At the r2SCAN level, Cs3SbF6 (R3) shows a density of 4.480 g/cm3, a mean nearest-neighbour distance of 2.392 Å, a lattice parameter along the a axis of 7.109 Å, a c-axis lattice parameter of 16.12 Å and an average distance d_avg from Cs to the 6 nearest atoms of 3.001 Å. According to r2SCAN, Ti3Cu (No. 225) (remark: doubtful: the cells may be in different spin or electronic states, so their differences needn't come from the stated change) has a density of 5.339 g/cm3, a mean nearest-neighbour distance of 2.756 Å, a lattice parameter along the a axis of 6.364 Å and a mean bond length between the Cu site and its 8 nearest neighbours of 2.756 Å. At the r2SCAN level, MoWV4 (F-43m) shows a density of 9.489 g/cm3, a mean nearest-neighbour distance of 2.605 Å, a lattice parameter along the a axis of 6.969 Å and a mean bond length between the Mo site and its 16 nearest neighbours of 2.921 Å. According to HSE06, LiVS3 (P1) has a density of 2.227 g/cm3, a mean nearest-neighbour distance of 2.167 Å and a mean nearest-neighbour distance of S of 2.122 Å. According to r2SCAN, Mg3Zn3SiO8 (No. 12) has a density of 4.811 g/cm3, a mean nearest-neighbour distance of 1.960 Å, a lattice parameter along the a axis of 8.359 Å, a lattice constant b of 8.380 Å, a c-axis lattice parameter of 5.911 Å and an angle β between the conventional lattice vectors a and c of 134.9 deg. At the r2SCAN level, Pb2Ge2STe3 (No. 160) shows a density of 6.814 g/cm3, a mean nearest-neighbour distance of 2.902 Å, a lattice parameter along the a axis of 4.290 Å, a c-axis lattice parameter of 44.70 Å and an average Pb-site bond length (first coordination sphere) of 3.128 Å. According to r2SCAN, LaAuSe2 (No. 12) has a density of 6.698 g/cm3, a mean nearest-neighbour distance of 2.571 Å, a lattice parameter along the a axis of 7.700 Å, a lattice constant b of 4.844 Å, a c-axis lattice parameter of 6.964 Å and an angle β between the conventional lattice vectors a and c of 109.5 deg. At the r2SCAN level, NbWRuC3 (No. 38) shows a density of 10.91 g/cm3, a mean nearest-neighbour distance of 2.188 Å, a lattice parameter along the a axis of 2.831 Å, a lattice constant b of 2.920 Å, a c-axis lattice parameter of 15.24 Å and a mean bond length between the Ru site and its 6 nearest neighbours of 2.186 Å. At the r2SCAN level, TaFeNiAl (No. 216) shows a density of 10.18 g/cm3, a mean nearest-neighbour distance of 2.576 Å, a lattice parameter along the a axis of 5.949 Å and a mean bond length between the Ni site and its 8 nearest neighbours of 2.576 Å. At the r²SCAN+rVV10 level, BaSrGe4As4 (No. 10) shows a density of 5.532 g/cm3, a mean nearest-neighbour distance of 2.720 Å, a lattice parameter along the a axis of 6.973 Å, a lattice constant b of 4.034 Å, a c-axis lattice parameter of 9.000 Å and an angle β between the conventional lattice vectors a and c of 104.9 deg. According to PBEsol, Hg4SiGe3Se4 (No. 8) has a density of 7.904 g/cm3, a mean nearest-neighbour distance of 2.654 Å, a lattice parameter along the a axis of 10.98 Å, a lattice constant b of 7.456 Å, a c-axis lattice parameter of 7.004 Å and an angle β between the conventional lattice vectors a and c of 90.14 deg. According to HSE06, NaAgPtH6 (No. 149) has a density of 5.242 g/cm3, a mean nearest-neighbour distance of 1.776 Å, a lattice parameter along the a axis of 5.017 Å, a c-axis lattice parameter of 4.823 Å and an average H-site bond length (first coordination sphere) of 1.644 Å. At the PBEsol level, La2ZnIn3 (Cm) shows a density of 7.367 g/cm3, a mean nearest-neighbour distance of 2.948 Å, a lattice parameter along the a axis of 11.31 Å, a lattice constant b of 4.858 Å, a c-axis lattice parameter of 7.676 Å and an angle β between the conventional lattice vectors a and c of 132.7 deg. According to HSE06, NaClF (I4/mmm) has a density of 2.410 g/cm3, a mean nearest-neighbour distance of 2.191 Å, a lattice parameter along the a axis of 3.369 Å and a mean bond length between the Na site and its 5 nearest neighbours of 2.365 Å. According to r2SCAN, SrInBi (No. 156) has a density of 6.461 g/cm3, a mean nearest-neighbour distance of 3.169 Å, a lattice parameter along the a axis of 4.739 Å, a c-axis lattice parameter of 5.438 Å and a mean bond length between the Bi site and its 6 nearest neighbours of 3.230 Å. At the HSE06 level, K2Sn2PSb (P3m1) shows a density of 3.906 g/cm3, a mean nearest-neighbour distance of 2.983 Å, a lattice parameter along the a axis of 4.199 Å, a c-axis lattice parameter of 13.04 Å and an average K-site bond length (first coordination sphere) of 3.793 Å. According to r2SCAN, W2RuCu (Cmmm) has a density of 15.52 g/cm3, a mean nearest-neighbour distance of 2.688 Å, a lattice parameter along the a axis of 5.376 Å, a lattice constant b of 7.732 Å, a c-axis lattice parameter of 2.741 Å and a mean bond length between the Cu site and its 12 nearest neighbours of 2.721 Å. At the r2SCAN level, Ba2SrPbTeS3 (No. 6) shows a density of 5.036 g/cm3, a mean nearest-neighbour distance of 3.031 Å, a lattice parameter along the a axis of 7.777 Å, a lattice constant b of 4.514 Å, a c-axis lattice parameter of 7.931 Å and an angle β between the conventional lattice vectors a and c of 110.0 deg. According to r2SCAN, InGa3Al2As6 (No. 156) has a density of 4.827 g/cm3, a mean nearest-neighbour distance of 2.473 Å, a lattice parameter along the a axis of 4.048 Å, a c-axis lattice parameter of 20.05 Å and a mean bond length between the As site and its 4 nearest neighbours of 2.489 Å. According to r2SCAN, TiCu2Al (Fm-3m) (-1.5% uniaxial strain along [110]) has a density of 6.302 g/cm3, a mean nearest-neighbour distance of 2.575 Å, a smallest first-neighbour distance of copper of 2.574 Å, a longest Cu–neighbour distance in the first coordination sphere of 2.597 Å and a mean transverse strain ε_trans of 0.511 %. At the r2SCAN level, MgLu2SiO6 (No. 148) shows a density of 8.209 g/cm3, a mean nearest-neighbour distance of 1.889 Å, a lattice parameter along the a axis of 5.282 Å, a c-axis lattice parameter of 12.52 Å and an average distance d_avg from Lu to the 12 nearest atoms of 2.628 Å. According to r2SCAN, CaInLiS3 (No. 12) has a density of 3.547 g/cm3, a mean nearest-neighbour distance of 2.588 Å, a lattice parameter along the a axis of 16.43 Å, a lattice constant b of 3.793 Å, a c-axis lattice parameter of 7.991 Å and an angle β between the conventional lattice vectors a and c of 104.1 deg. At the r2SCAN level, MnGa (Pm-3m) shows a density of 7.236 g/cm3, a mean nearest-neighbour distance of 2.649 Å, a lattice parameter along the a axis of 3.058 Å and a mean bond length between the Ga site and its 8 nearest neighbours of 2.649 Å. According to r2SCAN, Ba2SrAl2As4 (No. 12) has a density of 4.650 g/cm3, a mean nearest-neighbour distance of 2.716 Å, a lattice parameter along the a axis of 16.40 Å, a lattice constant b of 4.194 Å, a c-axis lattice parameter of 7.962 Å and an angle β between the conventional lattice vectors a and c of 111.0 deg. According to r2SCAN, ZrMo2C (No. 194) has a density of 8.145 g/cm3, a mean nearest-neighbour distance of 2.358 Å, a lattice parameter along the a axis of 3.087 Å, a c-axis lattice parameter of 14.59 Å and a mean bond length between the Mo site and its 3 nearest neighbours of 2.122 Å. According to r2SCAN, Ir6Zn3Al2Ga (No. 71) has a density of 15.10 g/cm3, a mean nearest-neighbour distance of 2.590 Å, a lattice parameter along the a axis of 4.240 Å, a lattice constant b of 6.006 Å, a c-axis lattice parameter of 12.72 Å and an average distance d_avg from Ga to the 8 nearest atoms of 2.598 Å. At the r2SCAN level, Ti2NbAl9 (No. 69) shows a density of 3.804 g/cm3, a mean nearest-neighbour distance of 2.696 Å, a lattice parameter along the a axis of 5.411 Å, a lattice constant b of 8.579 Å, a c-axis lattice parameter of 16.23 Å and a mean bond length between the Nb site and its 12 nearest neighbours of 2.822 Å. According to r2SCAN, RuCu2Al2 (No. 8) has a density of 7.225 g/cm3, a mean nearest-neighbour distance of 2.480 Å, a lattice parameter along the a axis of 8.912 Å, a lattice constant b of 3.248 Å, a c-axis lattice parameter of 6.255 Å and an angle β between the conventional lattice vectors a and c of 134.3 deg. According to r2SCAN, AgGeP (R3m) has a density of 5.287 g/cm3, a mean nearest-neighbour distance of 2.363 Å, a lattice parameter along the a axis of 3.576 Å, a c-axis lattice parameter of 17.99 Å and a mean bond length between the Ag site and its 2 nearest neighbours of 2.446 Å. At the HSE06 level, spinel magnesium orthogermanate (uniaxial strain ∥ [001]: -1.5%) shows a density of 4.414 g/cm3, a mean nearest-neighbour distance of 1.853 Å, a smallest first-neighbour distance of germanium of 1.776 Å, a longest Ge–neighbour distance in the first coordination sphere of 1.776 Å and a mean transverse strain ε_trans of 0.446 %. As measured, unstrained Mg2GeO4 (spinel, Fd-3m) has a density of 4.38 g/cm³. At the r2SCAN level, L12 NbZn3 (Pm-3m) shows a density of 8.085 g/cm3, a mean nearest-neighbour distance of 2.758 Å, a lattice parameter along the a axis of 3.901 Å and a mean bond length between the Zn site and its 12 nearest neighbours of 2.758 Å. Experiment gives NbZn3 (Pm-3m) a = 3.932 Å (Cu3Au type). According to r2SCAN, Sr2MgO2ClBr (No. 107) has a density of 4.303 g/cm3, a mean nearest-neighbour distance of 2.427 Å, a lattice parameter along the a axis of 4.087 Å, a c-axis lattice parameter of 16.03 Å and a mean bond length between the Mg site and its 4 nearest neighbours of 2.044 Å.